Computed values

Formula & Case & Functional & Remark & Result \\
\hline
shorted MIM structure with TiC(001) plates and a (001)-oriented P4mm KNbO3 insulator & 17 cation planes thick, ending in NbO2, rock-salt TiC strained to fit the film, abrupt single-domain model & TASK on r2SCAN+rVV10 geometries & the same calculation in HSE06 missed its lab check; the electrode is strained by up to 8.1%; sensitive to the k-mesh; carriers spilled into the film in r2SCAN+rVV10, so barriers and fields reflect a pinned band edge, not the interface & electron Schottky barrier height with polarization pointing away from the interface -0.06 eV; Schottky barrier for electrons Φ_Bn (P toward the contact) -0.44 eV; depth of the valence-band maximum below the electrode Fermi level (P away from the interface) 2.50 eV; hole barrier Φ_h at the interface with positive bound polarization charge 2.88 eV \\
w-AlN(0001) parallel-plate capacitor (NiSi2(110) plates, shorted, V = 0) & monodomain film of 8 cation layers, NiSi2 in the fluorite structure strained to match it, abrupt interfaces & LDA on r2SCAN+rVV10 geometries & the same calculation in HSE06 missed its lab check; an electrode reconstructed & electron Schottky barrier height with polarization pointing away from the interface 1.55 eV; Schottky barrier for electrons Φ_Bn (P toward the contact) 2.12 eV; depth of the valence-band maximum below the electrode Fermi level (P away from the interface) 2.79 eV; hole barrier Φ_h at the interface with positive bound polarization charge 2.22 eV \\
wurtzite-type GaN(0001) capacitor with N-terminated HfN(111) electrodes at zero bias & 8 cation monolayers, single-domain state, abrupt contacts to rs-HfN strained onto the film & HSE06 band edges on the r2SCAN+rVV10 line-up & this method missed its lab check; an electrode reconstructed; sensitive to the k-mesh; a band edge is near the Fermi level in r2SCAN+rVV10, so carriers may spill into the film; in GaN, electron barriers came out too high and hole barriers too low & electron Schottky barrier height with polarization pointing away from the interface 0.40 eV; Schottky barrier for electrons Φ_Bn (P toward the contact) 0.78 eV; depth of the valence-band maximum below the electrode Fermi level (P away from the interface) 2.84 eV; hole barrier Φ_h at the interface with positive bound polarization charge 2.46 eV \\
(001)-oriented polar orthorhombic HfO2 (space group Pca2_1) between short-circuited tungsten-terminated WN(0001) electrodes & 8-cation-layer monodomain film, abrupt interfaces, NiAs-type WN electrodes strained to match, cubic fluorite as the polarization reference & LDA on r2SCAN+rVV10 geometries & the same calculation in HSE06 missed its lab check; the electrode is strained by up to 6.7% & electron Schottky barrier height with polarization pointing away from the interface 1.32 eV; Schottky barrier for electrons Φ_Bn (P toward the contact) 1.70 eV; depth of the valence-band maximum below the electrode Fermi level (P away from the interface) 2.99 eV; hole barrier Φ_h at the interface with positive bound polarization charge 2.61 eV \\
(001) slab of ZrO2 in the polar orthorhombic Pca2_1 phase between the SrO faces of shorted SrVO3(001) electrodes & 8 cation planes thick, cubic perovskite SrVO3 strained to fit the film, abrupt single-domain model, polarization counted from cubic fluorite & r2SCAN+rVV10 & the same calculation in HSE06 missed its lab check; the electrode is strained by up to 6.3%; sensitive to spin & electron Schottky barrier height with polarization pointing away from the interface 1.57 eV; Schottky barrier for electrons Φ_Bn (P toward the contact) 1.78 eV; depth of the valence-band maximum below the electrode Fermi level (P away from the interface) 2.83 eV; hole barrier Φ_h at the interface with positive bound polarization charge 2.62 eV \\
shorted MIM capacitor with W(110) electrodes and a tetragonal (P42/nmc) Hf0.5Zr0.5O2(100) dielectric & 8 cation planes thick, ordered alloy, clamped to the polar phase's lattice, pseudocubic indices, fourfold axis in the plane along the polar phase's long axis, bcc W strained to fit the film, abrupt single-domain model & TASK on r2SCAN+rVV10 geometries & the same calculation in HSE06 missed its lab check & Schottky barrier for electrons, averaged over the two electrodes 1.40 eV; hole injection barrier averaged over the top and bottom electrodes 4.15 eV \\
ferroelectric Pca2_1 Hf0.5Zr0.5O2(001) film sandwiched between Ru(0001) electrodes under short-circuit conditions & cation-ordered monodomain film of 8 cation layers, hcp Ru electrodes strained to the film lattice, sharp interfaces, P relative to cubic fluorite & TASK on r2SCAN+rVV10 geometries & the same calculation in HSE06 missed its lab check; the electrode is strained by up to 5.9% & electron Schottky barrier height with polarization pointing away from the interface 2.48 eV; Schottky barrier for electrons Φ_Bn (P toward the contact) 2.75 eV; depth of the valence-band maximum below the electrode Fermi level (P away from the interface) 2.87 eV; hole barrier Φ_h at the interface with positive bound polarization charge 2.60 eV \\
(001)-oriented polar orthorhombic Hf0.5Zr0.5O2 (space group Pca2_1) between short-circuited titanium-terminated TiN(111) electrodes & 8 cation planes thick, ordered alloy, rock-salt TiN strained to fit the film, abrupt single-domain model, polarization counted from cubic fluorite, with Ti in place of all the outermost cations at its top interface, polarized toward the top interface & RPBE on r2SCAN+rVV10 geometries & the same calculation in HSE06 missed its lab check; sensitive to spin; the film became distorted at an interface & electron Schottky barrier height with polarization pointing away from the interface 0.79 eV; Schottky barrier for electrons Φ_Bn (P toward the contact) 0.57 eV; depth of the valence-band maximum below the electrode Fermi level (P away from the interface) 3.36 eV; hole barrier Φ_h at the interface with positive bound polarization charge 3.58 eV \\
a shorted capacitor of tetragonal (P42/nmc) ZrO2 (100) between W(110) electrodes & 8 cation planes thick, clamped to the polar phase's lattice, pseudocubic indices, fourfold axis in the plane along the polar phase's long axis, bcc W strained to fit the film, abrupt single-domain model & PBEsol with a finer k-mesh on r2SCAN+rVV10 geometries & the same calculation in HSE06 missed its lab check & Schottky barrier for electrons, averaged over the two electrodes 0.70 eV; hole injection barrier averaged over the top and bottom electrodes 3.35 eV \\
a shorted capacitor of wurtzite Al0.67Sc0.33N (0001) between N-ended HfN(111) electrodes & 8 cation planes thick, ordered alloy with zigzag chains of the rarer cation, rock-salt HfN strained to fit the film, abrupt single-domain model & PBEsol on r2SCAN+rVV10 geometries & the same calculation in HSE06 missed its lab check; an electrode reconstructed & electron Schottky barrier height with polarization pointing away from the interface 1.62 eV; Schottky barrier for electrons Φ_Bn (P toward the contact) 0.90 eV; depth of the valence-band maximum below the electrode Fermi level (P away from the interface) 1.01 eV; hole barrier Φ_h at the interface with positive bound polarization charge 1.74 eV \\
wurtzite AlN(0001) sandwiched between short-circuited Ti-terminated TiB2(0001) electrodes & 8-cation-layer film, TiB2 electrodes (AlB2 structure) strained to the film's lattice, monodomain, sharp interfaces & LDA on r2SCAN+rVV10 geometries & the same calculation in HSE06 missed its lab check & electron Schottky barrier height with polarization pointing away from the interface 0.49 eV; Schottky barrier for electrons Φ_Bn (P toward the contact) 2.33 eV; depth of the valence-band maximum below the electrode Fermi level (P away from the interface) 3.88 eV; hole barrier Φ_h at the interface with positive bound polarization charge 2.04 eV \\
a shorted capacitor of polar (Pca21) Hf0.5Zr0.5O2 (001) between Nb(110) electrodes & 8 cation planes thick, ordered alloy, bcc Nb strained to fit the film, abrupt single-domain model, polarization counted from cubic fluorite & HSE06 band edges on the r2SCAN+rVV10 line-up & this method missed its lab check & electron Schottky barrier height with polarization pointing away from the interface 1.55 eV; Schottky barrier for electrons Φ_Bn (P toward the contact) 1.32 eV; depth of the valence-band maximum below the electrode Fermi level (P away from the interface) 4.24 eV; hole barrier Φ_h at the interface with positive bound polarization charge 4.47 eV \\
short-circuited Cr(110)/wurtzite AlN(0001)/Cr(110) capacitor & t_FE = 8 cation layers, Cr (bcc) strained to the FE, abrupt interfaces, single domain & r2SCAN+rVV10 & the same calculation in HSE06 missed its lab check & electron Schottky barrier height with polarization pointing away from the interface 2.15 eV; Schottky barrier for electrons Φ_Bn (P toward the contact) 2.97 eV; depth of the valence-band maximum below the electrode Fermi level (P away from the interface) 2.80 eV; hole barrier Φ_h at the interface with positive bound polarization charge 1.98 eV \\
shorted SrRuO3(001)/PbTiO3(001)/SrRuO3(001) MFM stack (tetragonal P4mm ferroelectric, SrO electrode termination) & 17 cation planes thick, ending in TiO2, cubic perovskite SrRuO3 strained to fit the film, abrupt single-domain model, with Al in place of all the outermost cations at its top interface, polarized toward the top interface, reached by spontaneous reversal from the opposite polarity & PBEsol on r2SCAN+rVV10 geometries & the same calculation in HSE06 missed its lab check; sensitive to spin; carriers spilled into the film in r2SCAN+rVV10, so barriers and fields reflect a pinned band edge, not the interface & electron Schottky barrier height with polarization pointing away from the interface 1.64 eV; Schottky barrier for electrons Φ_Bn (P toward the contact) 0.75 eV; depth of the valence-band maximum below the electrode Fermi level (P away from the interface) 0.01 eV; hole barrier Φ_h at the interface with positive bound polarization charge 0.91 eV \\
a shorted capacitor of tetragonal (P4mm) PbTiO3 (001) between VN(001) electrodes & 17 cation planes thick, ending in TiO2, rock-salt VN strained to fit the film, abrupt single-domain model & LDA on r2SCAN+rVV10 geometries & the same calculation in HSE06 missed its lab check; the electrode is strained by up to 5.3%; sensitive to the k-mesh; carriers spilled into the film in r2SCAN+rVV10, so barriers and fields reflect a pinned band edge, not the interface & electron Schottky barrier height with polarization pointing away from the interface 0.14 eV; Schottky barrier for electrons Φ_Bn (P toward the contact) -0.35 eV; depth of the valence-band maximum below the electrode Fermi level (P away from the interface) 1.44 eV; hole barrier Φ_h at the interface with positive bound polarization charge 1.93 eV \\
ferroelectric Pca2_1 Hf0.5Zr0.5O2(001) film sandwiched between Mo(110) electrodes under short-circuit conditions & 8 cation planes thick, ordered alloy, bcc Mo strained to fit the film, abrupt single-domain model, polarization counted from cubic fluorite, with 1/2 O added and 1/2 H added for each outermost cation at its top interface, polarized toward the top interface & RPBE on r2SCAN+rVV10 geometries & the same calculation in HSE06 missed its lab check & electron Schottky barrier height with polarization pointing away from the interface 1.43 eV; Schottky barrier for electrons Φ_Bn (P toward the contact) 1.33 eV; depth of the valence-band maximum below the electrode Fermi level (P away from the interface) 2.73 eV; hole barrier Φ_h at the interface with positive bound polarization charge 2.82 eV \\
a shorted capacitor of polar (Pca21) ZrO2 (111) between N-ended MoN(0001) electrodes & 6 cation planes thick, NiAs-type MoN strained to fit the film, abrupt single-domain model, polarization counted from cubic fluorite & LDA on r2SCAN+rVV10 geometries & the same calculation in HSE06 missed its lab check; an electrode reconstructed; the film became distorted at an interface & electron Schottky barrier height with polarization pointing away from the interface 2.49 eV; Schottky barrier for electrons Φ_Bn (P toward the contact) 2.24 eV; depth of the valence-band maximum below the electrode Fermi level (P away from the interface) 1.32 eV; hole barrier Φ_h at the interface with positive bound polarization charge 1.57 eV \\
metal-ferroelectric-metal stack of (001)-oriented P4mm BaTiO3 and Ir(001) electrodes at zero bias & 16 cation planes thick, ending in TiO2 below and BaO above, fcc Ir strained to fit the film, abrupt single-domain model, polarized away from the top interface & PBEsol on r2SCAN+rVV10 geometries & the same calculation in HSE06 missed its lab check; carriers spilled into the film in r2SCAN+rVV10, so barriers and fields reflect a pinned band edge, not the interface & electron Schottky barrier height with polarization pointing away from the interface -0.10 eV; Schottky barrier for electrons Φ_Bn (P toward the contact) -0.25 eV; depth of the valence-band maximum below the electrode Fermi level (P away from the interface) 1.92 eV; hole barrier Φ_h at the interface with positive bound polarization charge 2.06 eV \\
shorted SrRuO3(001)/BaTiO3(001)/SrRuO3(001) MFM stack (tetragonal P4mm ferroelectric, RuO2 electrode termination) & 17 cation planes thick, ending in BaO, cubic perovskite SrRuO3 strained to fit the film, abrupt single-domain model, with La in place of all the outermost cations at its top interface, polarized away from the top interface, reached by spontaneous reversal from the opposite polarity & HSE06 band edges on the r2SCAN+rVV10 line-up & this method missed its lab check; sensitive to spin; a band edge is near the Fermi level in r2SCAN+rVV10, so carriers may spill into the film & electron Schottky barrier height with polarization pointing away from the interface 0.76 eV; Schottky barrier for electrons Φ_Bn (P toward the contact) 0.53 eV; depth of the valence-band maximum below the electrode Fermi level (P away from the interface) 2.57 eV; hole barrier Φ_h at the interface with positive bound polarization charge 2.80 eV \\
metal-ferroelectric-metal stack of (001)-oriented P4mm BaTiO3 and Fe(001) electrodes at zero bias & single-domain TiO2-terminated slab, 17 cation layers thick, bcc Fe constrained to the slab's in-plane lattice, abrupt contacts & r2SCAN+rVV10 & the same calculation in HSE06 missed its lab check; carriers spilled into the film in r2SCAN+rVV10, so barriers and fields reflect a pinned band edge, not the interface & electron Schottky barrier height with polarization pointing away from the interface 0.07 eV; Schottky barrier for electrons Φ_Bn (P toward the contact) -0.19 eV; depth of the valence-band maximum below the electrode Fermi level (P away from the interface) 2.15 eV; hole barrier Φ_h at the interface with positive bound polarization charge 2.41 eV \\
wurtzite Al0.67Sc0.33N(0001) sandwiched between short-circuited B-terminated ZrB2(0001) electrodes & ZrB2 of AlB2 structure type constrained to the film's in-plane cell, ordered alloy 8 cationic layers thick with minority cations along zigzag chains, one domain, sharp interfaces & self-consistent HSE06 on r2SCAN+rVV10 geometries & the same calculation in HSE06 missed its lab check; a hybrid is unreliable in the metal & electron Schottky barrier height with polarization pointing away from the interface 1.64 eV; Schottky barrier for electrons Φ_Bn (P toward the contact) 2.76 eV; depth of the valence-band maximum below the electrode Fermi level (P away from the interface) 2.79 eV; hole barrier Φ_h at the interface with positive bound polarization charge 1.66 eV \\
shorted SrRuO3(001)/KNbO3(001)/SrRuO3(001) MFM stack (tetragonal P4mm ferroelectric, RuO2 electrode termination) & 17 cation-containing layers, KO facing the electrodes, cubic SrRuO3 perovskite strained into registry with the film, atomically abrupt, monodomain & PBEsol with a finer k-mesh on r2SCAN+rVV10 geometries & the same calculation in HSE06 missed its lab check; sensitive to spin; a band edge may be pinned at the Fermi level & electron Schottky barrier height with polarization pointing away from the interface 0.88 eV; Schottky barrier for electrons Φ_Bn (P toward the contact) 0.08 eV; depth of the valence-band maximum below the electrode Fermi level (P away from the interface) 0.66 eV; hole barrier Φ_h at the interface with positive bound polarization charge 1.46 eV \\
a shorted capacitor of polar (Pca21) Hf0.5Zr0.5O2 (001) between B-ended TiB2(0001) electrodes & 8 cation planes thick, ordered alloy, AlB2-type TiB2 strained to fit the film, abrupt single-domain model, polarization counted from cubic fluorite & TASK on r2SCAN+rVV10 geometries & the same calculation in HSE06 missed its lab check & electron Schottky barrier height with polarization pointing away from the interface 2.47 eV; Schottky barrier for electrons Φ_Bn (P toward the contact) 3.20 eV; depth of the valence-band maximum below the electrode Fermi level (P away from the interface) 2.93 eV; hole barrier Φ_h at the interface with positive bound polarization charge 2.20 eV \\
ferroelectric Pca2_1 Hf0.5Zr0.5O2(001) film sandwiched between Ir(111) electrodes under short-circuit conditions & 8 cation layers thick, ordered alloy, fcc Ir strained to match the film, abrupt interfaces, single domain, polarization relative to cubic fluorite & RPBE on r2SCAN+rVV10 geometries & the same calculation in HSE06 missed its lab check; the electrode is strained by up to 6.7% & electron Schottky barrier height with polarization pointing away from the interface 2.57 eV; Schottky barrier for electrons Φ_Bn (P toward the contact) 2.68 eV; depth of the valence-band maximum below the electrode Fermi level (P away from the interface) 1.61 eV; hole barrier Φ_h at the interface with positive bound polarization charge 1.50 eV \\
(001)-oriented polar orthorhombic Hf0.5Zr0.5O2 (space group Pca2_1) between short-circuited tungsten-terminated WN(0001) electrodes & 8-cation-layer film, cation-ordered, WN electrodes (NiAs structure) strained to the film's lattice, monodomain, sharp interfaces, polarization referenced to the cubic fluorite phase & PBEsol with a finer k-mesh on r2SCAN+rVV10 geometries & the same calculation in HSE06 missed its lab check; the electrode is strained by up to 7.2% & electron Schottky barrier height with polarization pointing away from the interface 1.84 eV; Schottky barrier for electrons Φ_Bn (P toward the contact) 1.78 eV; depth of the valence-band maximum below the electrode Fermi level (P away from the interface) 2.21 eV; hole barrier Φ_h at the interface with positive bound polarization charge 2.27 eV \\
w-AlN(0001) parallel-plate capacitor (RhAl(110) plates, shorted, V = 0) & 8-cation-layer film, RhAl electrodes (CsCl structure) strained to the film's lattice, monodomain, sharp interfaces & r2SCAN+rVV10 & the same calculation in HSE06 missed its lab check; the electrode is strained by up to 6.4%; sensitive to the k-mesh & electron Schottky barrier height with polarization pointing away from the interface 3.12 eV; Schottky barrier for electrons Φ_Bn (P toward the contact) 2.97 eV; depth of the valence-band maximum below the electrode Fermi level (P away from the interface) 1.80 eV; hole barrier Φ_h at the interface with positive bound polarization charge 1.95 eV \\
(001)-oriented polar orthorhombic Hf0.5Zr0.5O2 (space group Pca2_1) between short-circuited nitrogen-terminated NbN(111) electrodes & cation-ordered monodomain film of 8 cation layers, rocksalt NbN electrodes strained to the film lattice, sharp interfaces, P relative to cubic fluorite & r2SCAN+rVV10 & the same calculation in HSE06 missed its lab check; an electrode reconstructed & electron Schottky barrier height with polarization pointing away from the interface 2.06 eV; Schottky barrier for electrons Φ_Bn (P toward the contact) 3.47 eV; depth of the valence-band maximum below the electrode Fermi level (P away from the interface) 2.64 eV; hole barrier Φ_h at the interface with positive bound polarization charge 1.22 eV \\
a shorted capacitor of tetragonal (P4mm) PbTiO3 (001) between Rh-ended RhAl(001) electrodes & 16 cation planes thick, ending in TiO2 below and PbO above, CsCl-type RhAl strained to fit the film, abrupt single-domain model, polarized away from the top interface & r2SCAN+rVV10 & the same calculation in HSE06 missed its lab check; the electrode is strained by up to 7.8%; carriers spilled into the film in r2SCAN+rVV10, so barriers and fields reflect a pinned band edge, not the interface & electron Schottky barrier height with polarization pointing away from the interface 0.80 eV; Schottky barrier for electrons Φ_Bn (P toward the contact) -0.34 eV; depth of the valence-band maximum below the electrode Fermi level (P away from the interface) 1.19 eV; hole barrier Φ_h at the interface with positive bound polarization charge 2.34 eV \\
a shorted capacitor of wurtzite Al0.67Sc0.33N (0001) between Ti-ended TiC(111) electrodes & 8 cation planes thick, ordered alloy with zigzag chains of the rarer cation, rock-salt TiC strained to fit the film, abrupt single-domain model & RPBE on r2SCAN+rVV10 geometries & the same calculation in HSE06 missed its lab check; the electrode is strained by up to 7.1%; a band edge is near the Fermi level in r2SCAN+rVV10, so carriers may spill into the film & electron Schottky barrier height with polarization pointing away from the interface 0.56 eV; Schottky barrier for electrons Φ_Bn (P toward the contact) 0.16 eV; depth of the valence-band maximum below the electrode Fermi level (P away from the interface) 2.31 eV; hole barrier Φ_h at the interface with positive bound polarization charge 2.71 eV \\
shorted capacitor of wurtzite Al0.67Sc0.33N (0001) on Pt(111) and under Ti-ended TiN(111) & 8 cation planes thick, ordered alloy with zigzag chains of the rarer cation, fcc Pt and rock-salt TiN strained to fit the film, abrupt single-domain model, polarized away from the top interface & PBEsol on r2SCAN+rVV10 geometries & the same calculation in HSE06 missed its lab check; the top electrode is strained by up to 5.6% & electron Schottky barrier height with polarization pointing away from the interface 0.53 eV; Schottky barrier for electrons Φ_Bn (P toward the contact) 1.93 eV; depth of the valence-band maximum below the electrode Fermi level (P away from the interface) 2.41 eV; hole barrier Φ_h at the interface with positive bound polarization charge 1.01 eV \\
shorted capacitor of monoclinic (P21/c) ZrO2 (001) between Ti-ended TiN(111) electrodes & 8 cation planes thick, clamped to the polar phase's lattice, twofold axis a along the polar phase's long axis, rock-salt TiN strained to fit the film, abrupt single-domain model & HSE06 band edges on the r2SCAN+rVV10 line-up & this method missed its lab check & Schottky barrier for electrons, averaged over the two electrodes 0.83 eV; hole injection barrier averaged over the top and bottom electrodes 4.52 eV \\
wurtzite-type Al0.67Sc0.33N(0001) capacitor with N-terminated TaN(111) electrodes at zero bias & ferroelectric: 8 cation layers, single domain, ordering: zigzag minority-cation chains, electrodes: rock-salt TaN strained to the ferroelectric, interfaces: abrupt & self-consistent HSE06 on r2SCAN+rVV10 geometries & the same calculation in HSE06 missed its lab check; the electrode is strained by up to 5.4%; an electrode reconstructed; a hybrid is unreliable in the metal & electron Schottky barrier height with polarization pointing away from the interface 1.66 eV; Schottky barrier for electrons Φ_Bn (P toward the contact) 1.70 eV; depth of the valence-band maximum below the electrode Fermi level (P away from the interface) 2.59 eV; hole barrier Φ_h at the interface with positive bound polarization charge 2.55 eV \\